Computed values

amorphous phase of InGaZnO4 (270 K/ps quench), Ga atom (bonded to 4 O; 2.54 Å from the defect) at interstitial H (charge -1; as a hydroxyl; nearest metals Ga at 2.5 Å, Zn at 2.6 Å, Zn at 2.7 Å, In at 2.7 Å and Zn at 2.8 Å); r²SCAN (remark: such values missed their lab check; a learned potential made the glass; it may ionize in a larger cell; metals trap two of the electrons, and in HSE06 such forms are almost never as stable as charge +1; includes a lasting rearrangement of the glass); ⁷¹Ga quadrupolar coupling constant C_Q: 22.0 MHz; asymmetry parameter η of the electric field gradient tensor: 0.76
amorphous oxide of Ga and Zn in the atomic ratio 1:2, Ga atom (with a share of the trapped electrons; neighbours O at 1.82, 2.00 and 2.01 Å; H at 2.18 Å; nearest metal Ga at 2.46 Å; 1.61 Å from the defect) at an O vacancy holding one H (charge -1; as H on metal; the missing O was bonded to 2 Ga and 1 Zn; nearest metals Ga at 1.6 Å, Ga at 1.7 Å, Zn at 2.1 Å, Zn at 2.6 Å and Zn at 3.5 Å); LAK on r2SCAN geometries (remark: such values missed their lab check; a learned potential made the glass; metals trap two of the electrons, and in HSE06 such forms are almost never as stable as charge +1); ⁷¹Ga quadrupolar coupling constant C_Q: -34.0 MHz; asymmetry parameter η of the electric field gradient tensor: 0.72
amorphous oxide of Ga and Zn in the atomic ratio 5:1, Ga atom (bonded to 4 O; to 5 O without the defect; 3.69 Å from the defect) at an O vacancy (charge +2; the missing O was bonded to 3 Ga and 1 Zn; nearest metals Ga at 1.9 Å, Zn at 2.4 Å, Ga at 2.4 Å, Ga at 2.5 Å and Ga at 3.2 Å); HSE06 on r2SCAN geometries (remark: such values missed their lab check; a learned potential made the glass); ⁷¹Ga quadrupolar coupling constant C_Q: -16.4 MHz
amorphous phase of In-Ga-Zn-O with 1:4:1 cation stoichiometry, Ga atom (bonded to 4 O at 1.84 to 1.87 Å), quenched structure 1, no defects; r²SCAN (remark: such values missed their lab check; a learned potential made the glass); ⁷¹Ga quadrupolar coupling constant C_Q: 24.3 MHz; asymmetry parameter η of the electric field gradient tensor: 0.66
amorphous phase of In-Ga-Zn-O with 1:3:2 cation stoichiometry, Ga atom (bonded to 5 O; 3.18 Å from the defect) at an O vacancy holding one H (charge -1; as H on metal; the missing O was bonded to 1 Ga and 3 Zn; nearest metals Ga at 1.6 Å, Zn at 1.6 Å, Ga at 2.0 Å, Ga at 3.2 Å and Ga at 3.3 Å); r²SCAN (remark: such values missed their lab check; a learned potential made the glass; it may ionize in a larger cell; metals trap two of the electrons, and in HSE06 such forms are almost never as stable as charge +1); ⁷¹Ga quadrupolar coupling constant C_Q: 17.2 MHz; asymmetry parameter η of the electric field gradient tensor: 0.86
amorphous Ga2O3, Ga atom (bonded to 4 O; to 5 O without the defect; 1.97 Å from the defect) at an O vacancy (charge +2; the missing O was bonded to 3 Ga; nearest metals Ga at 1.7 Å, Ga at 2.0 Å, Ga at 2.0 Å, Ga at 3.0 Å and Ga at 3.5 Å); HSE06 on r2SCAN geometries (remark: such values missed their lab check; a learned potential made the glass; includes a lasting rearrangement of the glass); ⁷¹Ga quadrupolar coupling constant C_Q: -8.5 MHz